Calculated properties

formula & symmetry & theory & remark & result \\
\hline
In7Zr2Se6Cl9 & P-6 & derived from a calculation of effective masses (r2SCAN on HSE06+D3's structure, without spin-orbit coupling) & - & r2SCAN-calculated average conduction-band effective mass parallel to the layers 1.00 m₀ \\
Cu1 O1 S1 Y1 & P4/nmm, #129 & r2SCAN+rVV10 & - & magnetic moment per atom 0.0 μB/atom \\
LuAsO4 & I41/amd & DFT (r2SCAN) & - & crystallographic density D$_{x}$ 6.91 g/cm^3; energy above the convex hull of competing phases -207 meV atom⁻¹; atomization energy per atom 5.67 eV atom⁻¹ \\
Dy2 Ge2 O7 & P2$_{1}$/c, #14 & DFT (r2SCAN) & 4f moments left out & magnetic moment per atom 0.0 μB/atom \\
Be2 Mg1 Ni3 & P4/mmm, #123 & DFT-PBEsol & - & 300 K nanowire resistivity for a square cross section 8 nm on a side 14.9 uOhm cm \\
In2 Mg1 Se4 & Imma, #74 & a fit to the RPA's screening (on r2SCAN's bands) & - & range-separation parameter 1.20 Å⁻¹ \\
Ru2 Ta5 V1 & I4/mmm, #139 & r2SCAN+rVV10 & - & highest nuclear quadrupole resonance frequency of ⁵¹V 0.79 MHz \\
LiBe4 & P-3m1 & DFT (r2SCAN) & - & largest site-resolved magnetic moment 0.05 μB; saturation magnetisation μ_0M_s 0.03 T; abs(P(E$_{F}$)) 45 % \\
Ag3PbSI3 & R3m & hybrid DFT (HSE06) & - & calculated minimum vertical gap between the valence and conduction bands 1.90 eV \\
β-AgI & P6$_{3}$mc, #186 & r2SCAN, for one domain at 0 K & - & abs(d$_{33}$) 16.5 pC/N \\
SmCd2 & P6/mmm & DFT (r2SCAN) & 4f moments left out & magnetic moment per atom 0.0 μB/atom \\
B1 Nb1 S1 & P$\bar{3}$m1, #164 & r2SCAN+rVV10 & - & E$_{exfol}$ 24.0 meV/Å² \\